{"compound": "C adatom sitting over a second-layer C, with a dangling bond and three Si back-bonds, near the nitrided SiO₂ interface on polar 4H-SiC faces", "system": "0.5 Å into the amorphous SiO2 from interface 1, the Si face, (0001), of 4H-SiC against nitrided SiO2, total charge +1, reaction: C-H → bare C + H in a nearby bond", "method": "r2SCAN", "remark": "one path at one site in one model; the bonds that change differ from those named; an end point may not be fully relaxed; the path dips below its end; the same calculation in HSE06 missed its lab check", "ΔE_rxn [eV]": 2.09}
{"compound": "undercoordinated As atom with a dangling bond and back bonds to two Ga and one In near the interface between Al₂O₃ and (110) In₀.₅Ga₀.₅As", "system": "1.1 Å into the In0.5Ga0.5As from interface 2, the lower (110) face of In0.5Ga0.5As against Al2O3, total charge 0, reaction: As-H → bare As + H on a nearby anion", "method": "HISS", "remark": "one path at one site in one model; an end point may not be fully relaxed; the path dips below its start; not checked against measurements", "ΔE_rxn [eV]": 0.01}
{"compound": "threefold-coordinated N with a dangling bond (bonded to three Ga) near the HfO₂/GaN(0001) interface", "system": "1.2 Å into the GaN from interface 2, the N face, (000-1), of GaN against HfO2, total charge +1, reaction: among the atoms of N-H + H on an anion, a step that breaks N-H and O-H and forms N-H and O-H", "method": "HISS", "remark": "one path at one site in one model; not checked against measurements", "ΔE_rxn [eV]": 0.00}
{"compound": "an O vacancy near the interface of GeO2 on Ge(001)", "system": "5.1 Å into the amorphous GeO2 from interface 2, total charge +1, reaction: among the atoms of Ge-H-Ge, a step that breaks Ge-H and forms O-H", "method": "r2SCAN", "remark": "one path at one site in one model; not checked against measurements", "ΔE_rxn [eV]": 0.22}
{"compound": "•C≡Si3 defect near the Al₂O₃/4H-SiC(0001) interface", "system": "0.9 Å into the 4H-SiC from interface 2, the C face, (000-1), of 4H-SiC against Al2O3, total charge 0, reaction: C-H → bare C + H on a nearby anion", "method": "r2SCAN", "remark": "one path at one site in one model; the same calculation in HSE06 missed its lab check", "ΔE_rxn [eV]": 3.05}
{"compound": "an In dangling bond (backed by two As and one O) near the interface of Al2O3 on In-terminated InAs(001)", "system": "0.7 Å into the InAs from interface 2, the lower cation-terminated (001) face of InAs against Al2O3, total charge 0, reaction: In• + NH3 → In-NH2 + H", "method": "r2SCAN", "remark": "one path at one site in one model; the released atom ends up bonded, not free; a carrier stays in the bands, so the reacting atoms have another charge; not checked against measurements", "ΔE_rxn [eV]": 1.16}
{"compound": "intact Si-O bond near the HfO₂/Si interface on the (001) face", "system": "0.4 Å into the Si from interface 1, the upper (001) face of Si against HfO2, total charge 0, reaction: among the atoms of Si-O + HF, a step that breaks Si-O, Hf-O, O-Hf, O-H, Hf-F, Hf-O, O-Hf, Hf-O and Hf-F and forms Si-F, O-H, O-Hf, O-Hf, Hf-O, Hf-O and O-Hf", "method": "RPBE", "remark": "one path at one site in one model; may include a change elsewhere in the stack; not checked against measurements", "ΔE_rxn [eV]": 1.94}
{"compound": "regular Al–O bond near the a-Al₂O₃/monolayer MoS₂ interface", "system": "2.1 Å into the amorphous Al2O3 from interface 1, total charge 0, reaction: among the atoms of Al-O + HF, a step that breaks Al-O, Al-O, Al-O and O-H and forms Al-O, Al-O and O-H", "method": "HSE06+D3(BJ)", "remark": "one path at one site in one model; may include a change elsewhere in the stack; not checked against measurements", "ΔE_rxn [eV]": -0.34}
{"compound": "regular O atom near the interface of amorphous SiO2 on rutile SnO2(101)", "system": "0.8 Å into the amorphous SiO2 from interface 1, total charge +1, reaction: O-H → H on another O, sought towards the channel's middle", "method": "HISS", "remark": "one path at one site in one model; not checked against measurements", "ΔE_rxn [eV]": 0.75}
{"compound": "Si dangling bond (backed by one Ge, one O and one Si) near the interface of HfO₂/SiO₂ on Si₀.₅Ge₀.₅(001) strained to Si", "system": "0.4 Å into the Si0.5Ge0.5 from interface 4, the lower (001) face of Si0.5Ge0.5 against SiO2, total charge 0, reaction: Si-H + H2O → Si-OH + H2", "method": "HISS", "remark": "one path at one site in one model; the molecule starts bonded to another atom; the products have a lower arrangement; not checked against measurements", "ΔE_rxn [eV]": 1.03}
{"compound": "Ga dangling bond back-bonded to three N atoms near the interface of SiO₂ on the polar faces of Al₀.₂₅Ga₀.₇₅N", "system": "0.6 Å into the Al0.25Ga0.75N from interface 1, the metal face, (0001), of Al0.25Ga0.75N against SiO2, total charge 0, reaction: Ga-F + H2O → Ga-OH + HF", "method": "HISS", "remark": "one path at one site in one model; not checked against measurements", "ΔE_rxn [eV]": 1.35}
{"compound": "Si2=N• dangling bond near the Si₃N₄/polar Al₀.₂₅Ga₀.₇₅N interfaces", "system": "2.4 Å into the amorphous Si3N4 from interface 2, the N face, (000-1), of Al0.25Ga0.75N against Si3N4, total charge 0, reaction: N-H + H′2 → N-H′ + HH′", "method": "r2SCAN", "remark": "one path at one site in one model; an end point may not be fully relaxed; the path dips below its end; not checked against measurements", "ΔE_rxn [eV]": 0.00}
{"compound": "an O vacancy near the interface of amorphous Al2O3 on amorphous SiO2", "system": "5.2 Å into the amorphous Al2O3 from interface 1, total charge 0, reaction: among the atoms of the O vacancy + H2, a step that breaks Al-O, Al-H, Al-H, Al-O, Al-H and Al-O and forms Al-O, Al-O, Al-O and Al-H", "method": "HISS", "remark": "one path at one site in one model; the products have a lower arrangement; the end differs between HSE06 and r2SCAN; not checked against measurements", "ΔE_rxn [eV]": 0.16}
{"compound": "an O vacancy near the interface of SiO2 on Si(110)", "system": "2.6 Å into the amorphous SiO2 from interface 1, total charge 0, reaction: Si-Si + a free H atom → Si• + H-Si, or a bridge of H", "method": "r²SCAN+rVV10", "remark": "one path at one site in one model; not checked against measurements", "ΔE_rxn [eV]": -1.13}
{"compound": "normal As–As bond in the vicinity of the GaAs(001)/Al₂O₃ interface (GaAs with As termination)", "system": "1.0 Å into the GaAs from interface 1, the upper As-terminated (001) face of GaAs against Al2O3, total charge 0, reaction: among the atoms of As-As + HF, a step that breaks As-H and forms As-H", "method": "HSE06", "remark": "one path at one site in one model; not checked against measurements", "ΔE_rxn [eV]": 0.55}